{"compound": "Ga₃Ru₂La₂", "space_group": "No. 2", "method": "r²SCAN", "nearest-neighbour bond length d(Ru–Ga) [angstrom]": 2.54, "nearest-neighbour bond length d(La–Ru) [angstrom]": 2.81}